First-principles data

According to PBE, an atomically thin sheet of WSe2 (lattice parameters set to WS2 values) has a VBM depth below vacuum of 4.9 eV.

At the PBEsol level, an atomically thin sheet of Bi2Te3 shows a VBM depth below vacuum of 5.4 eV.

At the revPBE level, an atomically thin sheet of MoO3 (biaxially strained in plane by +1.6%) shows a VBM depth below vacuum of 8.5 eV.

According to r2SCAN+rVV10, an atomically thin sheet of SnGeSe2 (biaxially strained in plane by +4.5%) has a VBM depth below vacuum of 5.3 eV.

At the PBEsol level, an atomically thin sheet of PbSnO2 (+0.75% uniaxial strain along the shortest lattice vector) (remark: doubtful) shows a VBM depth below vacuum of 5.7 eV.

According to rSCAN, an atomically thin sheet of CdMgCl4 has a VBM depth below vacuum of 8.4 eV.

At the r2SCAN level, a sheet of Zr2PtS3Se3 shows a VBM depth below vacuum of 6.0 eV.

At the HSE06@PBE level, an atomically thin sheet of SnGeS2Se2 (-1% uniaxial strain along the shortest lattice vector) shows a VBM depth below vacuum of 6.2 eV.